Simulation summary

non-crystalline In–Ga–Zn oxide with [In]:[Ga]:[Zn] = 1:3:6, H atom (neighbours Ga at 1.64 Å (which has 4 O), Zn at 1.78 Å (4 O); nearest O at 2.44 and 2.47 Å) at an O vacancy holding one H (charge 0; as H on metal; the missing O was bonded to 1 Ga and 3 Zn; nearest metals Zn at 1.5 Å, Ga at 2.0 Å, Zn at 2.5 Å, Ga at 3.1 Å and Zn at 3.1 Å) by HSE06 on r²SCAN geometries (remark: a learned potential made the glass; this form is never the stable one in HSE06) → net s spin on the atom (in its PAW sphere) 0.003 electrons
MoSi2 (I4/mmm), O trapped at a vacancy of Si by PBEsol on rescaled r²SCAN geometries (remark: not checked against measurements) → log10 of the vacancies per host atom needed to trap half of the O (100 °C) -27.9, log10 of the vacancies per host atom needed to trap half of the O (400 °C) -15.8, log10 of the vacancies per host atom needed to trap half of the O (800 °C) -10.2
CF3C(O)O adsorbed on Ir(111) precovered with 7.8 F per nm², 1.03 nm² cell by rev-vdW-DF2 → shortest bond from adsorbate O to surface Ir 2.06 Å, O-C bond length within the adsorbate 1.27 Å, C-C bond length within the adsorbate 1.55 Å, longest C-F bond length within the adsorbate 1.35 Å
zinc-blende GaP (F-43m), O on P's site next to Si on Ga's site, charge +1, spin 1/2, about Cs symmetry, nucleus: Ga with 4 P at 2.36 to 2.39 Å, 3.82 Å from the atom with the most spin, mean of 2 alike by r²SCAN on HSE06 geometries (remark: this charge is never the stable one) → net spin on the atom (in its Voronoi cell) 0.010 electrons
gaseous IrS3, name: iridium trisulfide by binary-encounter-Bethe (BEB) theory on Hartree-Fock orbitals with an ωB97M-V threshold (remark: not checked against measurements; its ionization threshold is unsure; spin-contaminated) → total electron-impact ionization cross section at 10 eV 0.110 Å²
gallium mononitride (GaN), rhodium at an interstitial site (Rh_i), charge +1, spin 1, about C3v symmetry, nucleus: Ga with 4 N at 1.94 to 1.96 Å, 3.95 Å from the atom with the most spin, mean of 3 alike by r²SCAN on HSE06 geometries (remark: the isotropic part lacks core polarization; in a test radical the isotropic part was over 25% off the all-electron value) → isotropic ⁶⁹Ga hyperfine coupling a 26.1 MHz, axial ⁶⁹Ga hyperfine coupling b (A∥ = a + 2b) 2.42 MHz
OH⁻-mediated Si–Ge bond scission in the SiGe model cluster SiH2(GeH3)-GeH3 in water, 1 M etchant, 6 more waters treated explicitly, associative channel by PBE0-D3(BJ)/SMD//B3LYP-D4 (remark: this method missed its lab check; the change with temperature is unreliable; ωB97M-V's barriers for Ge and SiGe are far above those from measured etch rates) → log10 of the Eyring rate per bond in s⁻¹ (80 °C, 1 mol/L of etchant) 3.0
perovskite SrTiO3 with 4 Ba for Sr in 8 formula units, one quasi-random cell, (110) film at -2% biaxial strain, space group Ama2 by r²SCAN+rVV10 (remark: not checked against measurements; for one orientation of the dopants) → strain energy relative to the stress-free cell 51.6 meV per formula unit, mean in-plane stress (positive if tensile) -7.5 GPa
amorphous In-Ga-Zn oxide (In:Ga:Zn = 3:1:1), O atom (bonded to 1 Ga and 2 Zn; 3.15 Å from the defect) at an O vacancy holding one H (charge +1; as H on metal; the missing O was bonded to 2 In and 2 Zn; nearest metals Zn at 1.9 Å, Zn at 1.9 Å, In at 2.1 Å, In at 2.5 Å and Zn at 3.7 Å) by HSE06 on r²SCAN geometries (remark: such values missed their lab check; a learned potential made the glass) → quadrupole coupling C_Q of ¹⁷O 5.41 MHz
anatase TiO2 supercell of 16 formula units with 1 Pb and 2 Ta substituting for Ti, energetically preferred among sampled configurations, mechanically free by DFT-LDA (remark: the same calculation in r2SCAN+rVV10 missed its lab check; the rutile cell can't hold a distortion that may lower it; these methods wrongly put other TiO2 phases below rutile) → energy relative to the rutile phase -24.3 meV per formula unit
AlH(Me-amd)* → AlH* + Me-amd* over Co(0001), Me-amd: N,N'-dimethylacetamidinate by rev-vdW-DF2 → Al-N distance in the transition state (breaking bond) 2.57 Å, magnitude of the transition state's imaginary frequency (rigid slab) 31 cm-1, net Bader charge on the adsorbate in the transition state 0.20 e, zero-point correction to the forward barrier -0.03 eV
Si0.5Ge0.5(100), with OH on each dimer's Si and H on its Ge, on alternate sides of the row, reaction O-H* + SiH3(NiPr2) → O-SiH3* + HNiPr2 (first ligand exchange), 1.22 nm² cell by transition-state theory on ωB97M-V//r²SCAN+rVV10 (remark: r2SCAN+rVV10 missed its lab check on barriers; one random arrangement of the alloy) → log10 of the rate constant of crossing the barrier in s⁻¹ (from the adsorbed state, 100 °C) 5.8, log10 of the rate constant of crossing the barrier in s⁻¹ (from the adsorbed state, 200 °C) 7.1, log10 of the rate constant of crossing the barrier in s⁻¹ (from the adsorbed state, 300 °C) 8.0, log10 of the rate constant of crossing the barrier in s⁻¹ (from the adsorbed state, 400 °C) 8.6
4H-carborundum (P63mc), complex of fluorine at an interstitial site and silicon-site titanium (F_i–Ti_Si), 4H polytype, charge +1, nearly C3v symmetry, local vibrational mode: the only one, mainly a stretch of C-F by PBEsol at r²SCAN's lattice (remark: may lie within the host's longitudinal optical band) → harmonic wavenumber 965 cm-1
indium gallium zinc oxide (InGaZnO4) (P2/m), gallium-site tungsten (W_Ga), Ga and Zn ordered in rows, charge +1, spin 1, about Cs symmetry, nucleus: In with 6 O at 2.14 to 2.23 Å, 3.69 Å from the atom with the most spin, mean of 2 alike by HSE06 hybrid DFT (remark: the isotropic part lacks core polarization) → isotropic ¹¹⁵In hyperfine coupling a 76.0 MHz, axial ¹¹⁵In hyperfine coupling b (A∥ = a + 2b) 1.98 MHz
gas-phase ligand exchange Ir(acac)3 + AlH3 → IrH(acac)2 + AlH2(acac), acac: acetylacetonate by transition-state theory with Eckart tunneling on PW6B95-D3(BJ)//ωB97X-D3(BJ) (remark: not checked against measurements; in ωB97M-V at 300 °C it's limited by collisions, so only an upper bound; part of the path wasn't followed, so the barrier may be higher; a far lower saddle may exist; overstated, as the saddle lies below the reactants) → log10 of the rate constant in cm³ molecule⁻¹ s⁻¹ (100 °C, high-pressure limit) -9.4, log10 of the rate constant in cm³ molecule⁻¹ s⁻¹ (200 °C, high-pressure limit) -9.3, log10 of the rate constant in cm³ molecule⁻¹ s⁻¹ (300 °C, high-pressure limit) -9.4, log10 of the rate constant in cm³ molecule⁻¹ s⁻¹ (400 °C, high-pressure limit) -9.7
hydroxylated (-111) surface of monoclinic HfO2 with 2.3 terminal OH/nm² and 2.3 bridging OH/nm², band of the antisymmetric C-H stretch of CH3 bonded to C (2 modes per cell) at the reacting site after the step O-H* + Ru(EtCp)(dmpd) → O-Ru(EtCp)* + Hdmpd (dmpd = 2,4-dimethylpentadienyl), 1.3 nm² per periodic cell by DFT (PBEsol) (remark: such values missed their lab check in r2SCAN+rVV10; the product may have lower forms) → harmonic wavenumber (intensity-weighted mean) 3022 cm-1
gaseous SbCl3(OMe2)⁺, doublet, cation of: trichloro(dimethyl ether)antimony by ωB97X-D3(BJ) → largest Cl-Sb-O angle 156 degrees
scission of surface-bound Pt(CH2CHCH2)(CH2CHCH) into surface-bound Pt(CH2CHCH2) and CH2CHCH on Pt(111) by optB88-vdW//rev-vdW-DF2 (remark: this method puts whole depositions too far uphill) → reaction energy (each species adsorbed separately) -0.09 eV
gas-phase protonolysis TS for Ti(CH3)Cl3 + N2H4 → Ti(NH2NH)(CH3)Cl2 + HCl, on the singlet surface by ωB97X-D3(BJ) → H-Cl distance (forming bond) 1.59 Å, H-Cl Mayer bond order (forming bond) 0.54
non-crystalline In–Ga–Zn oxide with [In]:[Ga]:[Zn] = 1:1:2, O atom (neighbours Ga at 1.86 Å (which has 4 O), Zn at 1.91 Å (4 O), In at 2.03 Å (5 O); 2.88 Å from the defect) at an O vacancy holding one H (charge -1; as H on metal; the missing O was bonded to 1 In, 1 Ga and 2 Zn; nearest metals In at 1.6 Å, Ga at 1.6 Å, Zn at 2.5 Å, Ga at 2.9 Å and Zn at 2.9 Å) by LAK on r²SCAN geometries (remark: such values missed their lab check; a learned potential made the glass; metals trap two of the electrons, and in HSE06 such forms are almost never as stable as charge +1) → quadrupole coupling C_Q of ¹⁷O 4.92 MHz, field-gradient asymmetry η 0.15
gallium(III) antimonide (GaSb), ruthenium at an interstitial site (Ru_i) by G₀W₀@r²SCAN + r²SCAN+rVV10 relaxation energies (remark: an unsure finite-size correction; a lower state may be missing; spin-orbit coupling matters here, and is left out; less sure for a partly filled d or f shell; a charge may not be stable; the guest may have taken a host atom's site; not converged with the cell's size; not checked against measurements) → transition level above valence band (+2/+1) 0.13 eV
elementary step SiHCl3* → SiHCl2* + Cl* on the Co/Si-terminated CoSi(100) surface precovered by 3.2 Me-amd nm⁻², 1.56 nm² cell, Me-amd: N,N'-dimethylacetamidinate by optB88-vdW//rev-vdW-DF2 (remark: the same calculation in rev-vdW-DF2 missed its lab check on clean surfaces' barriers; the layer has a lower arrangement that the search missed; the barrier may be too low, as DFT didn't follow the whole path) → activation barrier from the adsorbed reactant 0.54 eV, energy of the transition state relative to the gas-phase reactant -0.19 eV
indium monophosphide (InP) (P63mc), wurtzite phase, under uniaxial tensile stress in the [10-10] direction by r2SCAN meta-GGA → volume change (at 15% tensile strain) 7.6 %, volume change (at 17.5% tensile strain) 9.0 %, volume change (at 18.4% tensile strain) 9.6 %, volume change (at 20% tensile strain) 10.8 %, volume change (at 22.5% tensile strain) 13.4 %
amorphous In-Ga-Zn oxide (In:Ga:Zn = 1:1:4), O atom (bonded to 1 In and 2 Zn; 2.73 Å from the defect) at interstitial H (charge -1; as a hydroxyl; nearest metals Zn at 2.5 Å, Zn at 2.5 Å, Zn at 2.5 Å, Zn at 2.8 Å and Ga at 3.2 Å) by LAK on r²SCAN geometries (remark: such values missed their lab check; a learned potential made the glass; it may ionize in a larger cell; metals trap two of the electrons, and in HSE06 such forms are almost never as stable as charge +1) → quadrupole coupling C_Q of ¹⁷O 3.54 MHz